First-principles data

crystal; system; method; remark; lower limit of the common logarithm of the W(110)-to-SiO₂ uptake-rate ratio at 150 °C; upper bound on log10 of the uptake-rate ratio, W(110) to SiO₂, at 150 °C
bare W(110) versus amorphous SiO2 with 4.1 OH per nm²; "initial uptake of trichloro(cyclopentadienyl)hafnium after the inhibitor acetic acid (100 Pa; a layer with a one-molecule gap in each cell wherever it stays), precursor at 10 Pa"; transition-state theory on rev-vdW-DF2//r2SCAN+rVV10 (no better than guessing on published processes); "this method missed its lab check on sticking probabilities; first steps on ideal surfaces, not a film's selectivity; one patch of a glass that a learned potential made; the limits are for a further step that takes 1 s or no time; the slab has a lower form; this approach missed its lab check on selectivity; uptake on SiO2 may be too low; uptake on W(110) is rough"; -33.6; -28.2